[r2SCAN+rVV10] a-SiO₂ (4.1 OH/nm²), reaction AlMe2(OiPr) → AlC4H10O* + CH3* (AlMe2(OiPr) = isopropoxodimethylaluminium), lateral cell area: 1.45 nm² (remark: this method missed its lab check on barriers; one patch of a glass that a learned potential made; the slab has a lower form): transition-state energy (relative to the separated reactants) = 1.76 eV